TlK4F5 in Immm
functional: hybrid DFT (HSE06)
calculated smallest direct gap: 4.60 eV
calculated band gap including spin-orbit coupling: 4.32 eV
calculated lowest direct bandgap including spin-orbit interaction: 4.32 eV

BaSm2NiO5 in Immm
functional: hybrid DFT (HSE06)
remark: 4f levels left out
calculated smallest direct gap: 3.87 eV

C11H14ClNO3S in P-1
functional: r²SCAN+rVV10
calculated smallest direct gap: 4.00 eV

NbMnBiO5 in P-1
functional: hybrid DFT (HSE06)
calculated smallest direct gap: 3.77 eV
calculated band gap including spin-orbit coupling: 3.48 eV

NaMg2GaS4 in I-42m
functional: hybrid DFT (HSE06)
calculated smallest direct gap: 4.18 eV
calculated band gap including spin-orbit coupling: 4.17 eV

AlAsO4 in I41md
functional: hybrid DFT (HSE06)
calculated smallest direct gap: 2.90 eV
calculated band gap including spin-orbit coupling: 2.91 eV

AuCuRb2F8 in Immm
functional: hybrid DFT (HSE06)
calculated smallest direct gap: 3.34 eV
calculated band gap including spin-orbit coupling: 2.98 eV
calculated lowest direct bandgap including spin-orbit interaction: 3.04 eV

Lu3O2F5 in Pnma
functional: DFT (r2SCAN)
calculated smallest direct gap: 6.07 eV